Computed values

DFT (r2SCAN) predicts that orthorhombic Ti3IrO (#63) has an electric field gradient (EFG) V_zz at iridium nuclei of 23.1 ×10²¹ V/m², a η of the EFG at Ir of 0.67, a magnitude of C_Q(Ir) of 455 MHz and a highest NQR transition frequency for Ir of 244 MHz.
r2SCAN + spin-orbit coupling gives monoclinic PbMn2Br6 (#12) a m_orb(Mn) for M ∥ b of 0.013 μ_B and an orbital magnetic moment of manganese with spins along [−0.02 0 1] of 0.014 μ_B.
DFT (r2SCAN) gives rhombohedral CsPbCo2Br8 (#148) a Weiss temperature of 18 K.
HSE06 + spin-orbit coupling predicts that trigonal Ba3TeS2 (#164) has an intrinsic thermopower at 900 K of -726 uV/K.
r2SCAN + spin-orbit coupling predicts that tetragonal HfCo2Zn (#123) has a magnetocrystalline anisotropy K of -0.42 MJ/m³ and a magnetic anisotropy ΔE of -0.071 meV per magnetic atom.
Experiment gives Rb (Im-3m) a C11 of 3 GPa (bcc, 298 K), a C12 of 2.44 GPa (single crystal, 298 K) and a C44 of 1.71 GPa (cubic, single crystal, 170 K). vdW-DF2 predicts that bcc rubidium (remark: from a calculation that gave no moduli) has an elastic stiffness constant C11 of 3.3 GPa, an elastic stiffness constant C12 of 3.1 GPa, an elastic stiffness constant C13 of 3.1 GPa, an elastic stiffness constant C33 of 3.3 GPa, an elastic stiffness constant C44 of 1.9 GPa and an elastic stiffness constant C66 of 1.9 GPa.
DFT (r2SCAN) gives monoclinic SrRuF6 (#5) a root-mean-square displacement of fluorine atoms along a at 298 K of 0.149 angstrom, a u_rms(F) along b at 298 K of 0.148 angstrom and a r.m.s. amplitude of thermal vibration of F along the c-axis at T = 298 K of 0.148 angstrom.
As measured, Na (Im-3m) has a bulk modulus of 6.2 GPa (298 K, isothermal). HSE06+D3 gives bcc sodium a B_0 of 9 GPa.
r2SCAN + spin-orbit coupling predicts that Cr3Rh (Pm-3n) has a magnetic anisotropy ΔE of -0.25 meV per magnetic atom.
hybrid DFT (HSE06) gives monoclinic K4Ru2H7P4O18 (#14) a computed electronic band gap of 1.96 eV.
r2SCAN + spin-orbit coupling predicts that electron carriers in tetragonal HfGeTe (#129) (remark: The undoped crystal's own electrons and holes change the coefficient by 10 μV/K or more up to 10²¹ per cm³ at 300 K, up to 10²¹ at 600 K and up to 10²¹ at 900 K, and the second set's often at heavier doping and lower temperature too. Those values, of which some even have their sign reversed, hang on the overlap, and on giving electrons and holes the same relaxation time. r2SCAN can close a real gap. HSE06 gives these bands no gap) has a thermoelectric power at room temperature and a carrier density of 1e+18 cm⁻³ of 1 uV/K, a thermoelectric power at room temperature and a carrier density of 1e+19 cm⁻³ of 1 uV/K and a thermoelectric power at room temperature and a carrier density of 1e+20 cm⁻³ of 1 uV/K.
r2SCAN + spin-orbit coupling gives tetragonal BaEuAg2Te2F2 (#99) a magnetocrystalline anisotropy K of -0.43 MJ/m³ and a magnetic anisotropy ΔE of -0.51 meV per magnetic atom.
DFT (r2SCAN) predicts that Ni2IrCu (Cmmm) has an electric field gradient (EFG) V_zz at iridium nuclei of 2.42 ×10²¹ V/m² and a η of the EFG at Ir of 0.51.
r2SCAN + spin-orbit coupling gives MnNi12Si3 (P4/mmm) a magnetocrystalline anisotropy K of 0.078 MJ/m³ and a magnetic anisotropy ΔE of 0.042 meV per magnetic atom.
r2SCAN + spin-orbit coupling predicts that Fe14CoSi (Cmmm) has a magnetocrystalline anisotropy K of 0.29 MJ/m³, a magnetic anisotropy ΔE of 0.022 meV per magnetic atom, a magnetocrystalline anisotropy field μ₀H_A of 0.30 T, a hardness parameter κ of 0.25 and a theoretical maximum energy product of 500 kJ/m³.
r2SCAN with HSE06 band edges predicts that Au on InAlAs2(001) (remark: this method failed a lab check: a barrier's change between two contacts on one III–V crystal; this method failed a lab check: a barrier's change between two nitrides or other such compounds on Si or Ge) has a barrier height Φ_Bn of 0.66 eV and a barrier height Φ_Bp of 0.70 eV.
As measured, AgInS2 (I-42d) has a band gap of 1.9 eV (chalcopyrite, direct, at unspecified low temperature, electroreflectance). G0W0@r2SCAN gives chalcopyrite silver indium sulfide (at the r2SCAN geometry) a computed E_g (direct) of 1.71 eV.
DFT (r2SCAN) predicts that MgRhAu2 (I4/mmm) has an electric field gradient (EFG) V_zz at gold nuclei of 2.01 ×10²¹ V/m², a η of the EFG at Au of 0.00, a magnitude of C_Q(Au) of 26.6 MHz and a highest NQR transition frequency for Au of 13.3 MHz.
DFT (r2SCAN) gives MgUB2O7 (Pbcm) (at 300 K) a κ_L,a of 4.3 W m-1 K-1.
HSE06 + spin-orbit coupling predicts that electron carriers in rhombohedral Ag3VSe3S (#160) (remark: The electrons are so heavy that they may hop rather than move in bands, which the calculation assumes) has a maximum S²σ/τ at room temperature of 18 ×10¹⁰ W/(m K² s), a maximum S²σ/τ at 600 K of 24 ×10¹⁰ W/(m K² s) and a maximum S²σ/τ at 900 K of 25 ×10¹⁰ W/(m K² s).
r2SCAN + spin-orbit coupling gives monoclinic Ni8Ir2Ga (#12) an orbital magnetic moment of iridium with spins along [0.30 0 1] of 0.076 μ_B and an orbital magnetic moment of iridium with spins along [−0.85 0 1] of 0.105 μ_B.
r2SCAN with HSE06 band edges predicts that substitutional aluminum on the germanium site (Al_{Ge}) in monoclinic Mg2Ge3O8 (#12) (Wyck. 2a, frac. coords. 0 0 0, most defect-favoring growth limit) (remark: further charges may be stable) has a defect formation energy at mid-gap of 0.58 eV.
DFT (r2SCAN) gives hexagonal Y3PtAl5 (#189) an electric field gradient (EFG) V_zz at platinum nuclei of -4.37 ×10²¹ V/m² and a η of the EFG at Pt of 0.00.
DFT (r2SCAN) predicts that monoclinic CaZnIrO5 (#15) has an electric field gradient (EFG) V_zz at iridium nuclei of 14.7 ×10²¹ V/m², a η of the EFG at Ir of 0.12, a magnitude of C_Q(Ir) of 291 MHz and a highest NQR transition frequency for Ir of 146 MHz.